r²SCAN run on B1 PbS finished: longitudinal wave velocity of the polycrystalline aggregate = 3.656 km s⁻¹, polycrystalline shear wave velocity = 2.061 km s⁻¹, elastic Debye temperature θD = 228.3 K [lab value: longitudinal speed of sound = 3.77 km/s (galena, mean value for mineral), transverse speed of sound = 1910 m/s, or 1.91 km/s (NaCl type), Debye temperature = 229 K (rock salt, 300 K)]
HSE06 run on SiP, 2D sheet finished: calculated energy gap = 2.65 eV